[ωB97M-V//r²SCAN+rVV10] β-ZrF4(-111), reaction Zr* + 4 F* + CH4(g) → Zr vacancy + ZrF3(CH3)(g) + HF(g) at a top Zr atom (originally bonded to 6 F), 1.80 nm² cell (remark: r2SCAN+rVV10 missed its lab check on which materials etch): overall reaction energy per atom removed = 5.07 eV
[rev-vdW-DF2//r²SCAN+rVV10] fluorine-passivated α-Al2O3(0001) with 10.2 fluorine atoms per nm², reaction Al* + 3 F* + 2 HNMe2(g) → Al vacancy + AlF(NMe2)2(g) + 2 HF(g) at a top Al atom (originally bonded to 3 F and 3 O), 1.37 nm² cell of a rebuilt version of the surface (remark: r2SCAN+rVV10 missed its lab check on which materials etch; the starting site has a lower form; the surface has many rebuilt forms, and lower ones may exist): overall reaction energy per atom removed = 5.94 eV
[rev-vdW-DF2//r²SCAN+rVV10] bulk crystalline LaF3 (P-3c1), etch reaction LaF3(s) + Hdmae(g) → LaF2(dmae)(g) + HF(g) (dmae = 2-dimethylaminoethoxide) (remark: only r2SCAN+rVV10 has a lab check's verdict): overall reaction energy per atom removed = 3.96 eV
[HSE06-D3(BJ)//r²SCAN+rVV10] (110)-oriented ZnF2 surface, reaction Zn* + 2 F* + 2 H(Me2amd)(g) → Zn vacancy + Zn(Me2amd)2(g) + 2 HF(g) (Me2amd = N,N'-dimethylacetamidinate) at a top Zn atom (originally bonded to 5 F), 1.65 nm² slab cell (remark: r2SCAN+rVV10 missed its lab check on which materials etch): overall reaction energy per atom removed = 3.45 eV
[RPBE//r²SCAN+rVV10] a-HfO2 surface, F surface density 6.7 nm⁻², reaction Hf* + 4 F* + 3 CH3OH(g) → Hf vacancy + HfF(OCH3)3(g) + 3 HF(g) at a top Hf atom (originally bonded to 5 F and 1 O), 1.19 nm² slab cell (remark: r2SCAN+rVV10 missed its lab check on which materials etch; one patch of a glass that a learned potential made; the surface is metastable, as it has a lower form): overall reaction energy per atom removed = 3.00 eV
[HSE06-D3(BJ)//r²SCAN+rVV10] bulk HfF4 (C2/c), etch reaction HfF4(s) + 3 HNMe2(g) → HfF(NMe2)3(g) + 3 HF(g) (remark: only r2SCAN+rVV10 has a lab check's verdict): overall reaction energy per atom removed = 5.65 eV
[rev-vdW-DF2//r²SCAN+rVV10] five-coordinate site of α-AlF3(01-12), reaction Al* + 3 F* + 2 Zn(C2H5)2(g) → Al vacancy + AlF(C2H5)2(g) + 2 ZnF(C2H5)(g) at a top Al atom (originally bonded to 5 F), 1.92 nm² slab cell (remark: r2SCAN+rVV10 missed its lab check on which materials etch): overall reaction energy per atom removed = 6.04 eV
[r²SCAN+rVV10] NiCl2(10-14) with one added NiCl2 unit, reaction Ni* + 2 Cl* + 2 pyridine(g) → NiCl2(py)2(g) (py = pyridine) at the added Ni atom (originally bonded to 4 Cl), 1.44 nm² cell (remark: not checked against measurements; a structure isn't fully relaxed; another spin state is close in energy): overall reaction energy per atom removed = -1.25 eV